1. Bi3InSe6 (R-3m), R-3m-ordered, unlike-pair fraction 0%: rev-vdW-DF2 (remark: doubtful: the cell's symmetry or starting geometry may have kept it from a lower structure) electronic DOS in a window of about ±0.4 eV centered on the Fermi energy 0.127 states/eV per atom, E − E(R3m ordering) 4.366 meV/atom
2. Pt6Mn5Fe (C2/m): DFT (PBEsol) (remark: doubtful) electronic DOS in a window of about ±0.4 eV centered on the Fermi energy 0.975 states/eV per atom, spin polarization near the Fermi level -4.86 %, maximum atom-resolved spin moment 3.440 μ_B
3. PuSi3 (P4/mmm): r2SCAN meta-GGA electronic DOS in a window of about ±0.4 eV centered on the Fermi energy 0.681 states/eV per atom, arithmetic mean of the Voigt and Reuss shear moduli 83.05 GPa, E_Hill 195.4 GPa, single-crystal elastic constant C11 210.9 GPa, single-crystal elastic constant C12 47.38 GPa, single-crystal elastic constant C13 46.12 GPa
4. MgPt2 (Pnma): HSE06 hybrid DFT electronic DOS in a window of about ±0.4 eV centered on the Fermi energy 0.323 states/eV per atom, arithmetic mean of the Voigt and Reuss shear moduli 72.80 GPa, E_Hill 191.6 GPa, Poisson's ratio (Hill) 0.316, longitudinal sound speed in the polycrystalline material 4.250 km/s, polycrystalline shear wave velocity 2.204 km/s
5. TiMo2S8 (C2/m): DFT-LDA electronic DOS in a window of about ±0.4 eV centered on the Fermi energy 0.503 states/eV per atom
6. Sn2Si4C3Ge3 (Pmm2), +1% isotropic strain within the (010) plane: BEEF-vdW electronic DOS in a window of about ±0.4 eV centered on the Fermi energy 0.036 states/eV per atom
7. PuTl3 (Pm-3m), +4.5% equibiaxial strain in (111), other strain components zero: TM electronic DOS in a window of about ±0.4 eV centered on the Fermi energy 1.942 states/eV per atom, maximum atom-resolved spin moment 5.534 μ_B
8. ordered Ba0.5Sr0.5Si2 (P6/mmm), at the lattice parameters of BaCaSi4: r2SCAN meta-GGA electronic DOS in a window of about ±0.4 eV centered on the Fermi energy 0.470 states/eV per atom
9. CoAl6Ge2 (P-62m), P-62m-ordered, unlike-pair fraction 42%: DFT-LDA electronic DOS in a window of about ±0.4 eV centered on the Fermi energy 0.405 states/eV per atom
10. MnFe2PdNi2 (Pmmm): BEEF-vdW electronic DOS in a window of about ±0.4 eV centered on the Fermi energy 0.944 states/eV per atom, maximum atom-resolved spin moment 3.005 μ_B
11. Ti2NbVO8 (P2/m), +1% biaxial strain in the (001) plane: DFT (PBEsol) electronic DOS in a window of about ±0.4 eV centered on the Fermi energy 0.360 states/eV per atom, spin polarization near the Fermi level 70.52 %, maximum atom-resolved spin moment 1.532 μ_B, energy relative to the unstrained structure 1.692 meV/atom, avg. in-plane stress (+ = tension) 2.812 GPa
12. ThBi (Imma): DFT-LDA electronic DOS in a window of about ±0.4 eV centered on the Fermi energy 1.000 states/eV per atom
13. SnGe8C7 (P3m1): r2SCAN+rVV10 electronic DOS in a window of about ±0.4 eV centered on the Fermi energy 0.193 states/eV per atom
14. Pd6CuAuIn2 (P-1), -1.6% isotropic strain within the (001) plane: HSE06 hybrid DFT electronic DOS in a window of about ±0.4 eV centered on the Fermi energy 0.266 states/eV per atom, energy relative to the unstrained structure 7.416 meV/atom, avg. in-plane stress (+ = tension) -4.875 GPa
15. ZrTaSn2S8 (P2/m): SCAN+rVV10 electronic DOS in a window of about ±0.4 eV centered on the Fermi energy 0.196 states/eV per atom
16. TaRuW2Mo2 (I4/mmm): r2SCAN+D3(BJ)-ATM electronic DOS in a window of about ±0.4 eV centered on the Fermi energy 0.899 states/eV per atom
17. Ti8AgPdZn2 (I4/mmm), +1% [001] uniaxial strain, lateral dimensions fixed: DFT (PBEsol) electronic DOS in a window of about ±0.4 eV centered on the Fermi energy 0.789 states/eV per atom, energy relative to the unstrained structure 0.723 meV/atom, uniaxial stress σ (positive in tension) 1.515 GPa
18. AuCu2Sn3 (P63/mmc): r2SCAN meta-GGA electronic DOS in a window of about ±0.4 eV centered on the Fermi energy 0.312 states/eV per atom
19. YWO4 (I41/a), at 6 GPa: rMS-RPBEl electronic DOS in a window of about ±0.4 eV centered on the Fermi energy 0.574 states/eV per atom
20. Cr2TiNbN4 (P2/m), ++− spin pattern: DFT (PBEsol) electronic DOS in a window of about ±0.4 eV centered on the Fermi energy 0.485 states/eV per atom, spin polarization near the Fermi level -4.26 %, maximum atom-resolved spin moment 2.038 μ_B, ΔE relative to the FM-initialised state 31.46 meV per Cr atom
21. YSc2Hf3N6 (C2/m), +3% equibiaxial strain in (010), other strain components zero: BEEF-vdW electronic DOS in a window of about ±0.4 eV centered on the Fermi energy 0.265 states/eV per atom
22. Nb4V4Ru4Al3Ga (P-43m), at the lattice parameters of Nb4Mn4Ru4Al3Ga: revTPSS electronic DOS in a window of about ±0.4 eV centered on the Fermi energy 0.454 states/eV per atom, spin polarization near the Fermi level 5.97 %, maximum atom-resolved spin moment 2.097 μ_B
23. Ti2Nb4Ni9 (P-1): HSE12s electronic DOS in a window of about ±0.4 eV centered on the Fermi energy 0.674 states/eV per atom
24. IrAlO4 (I41md), external pressure of 5 GPa: r2SCAN meta-GGA electronic DOS in a window of about ±0.4 eV centered on the Fermi energy 0.294 states/eV per atom